DFT results

- monoclinic KBiHf$_{2}$O$_{6}$ (space group #12): DFT (PBE) average distance from the Hf site to its 5 nearest neighbors 2.052 Å